tungsten digermanide, (101)-oriented slab, approx. thickness 12 Å, Al instead of the outermost Ge
functional: r²SCAN
density of states within about 0.2 eV of the Fermi energy: 0.501 states/eV per atom